We ran r2SCAN on ErMg (Pm-3m, cubic) (remark: 4f levels left out) and found that its calculated energy band gap is 0.0 eV.